1. Ni2Sb2S3Se3 (R3): r²SCAN+rVV10 energy of formation -0.2 eV/atom
2. Mg2GeSiN4 (Pc): MACE-MPA-0 (machine-learned potential) energy of formation -0.9 eV/atom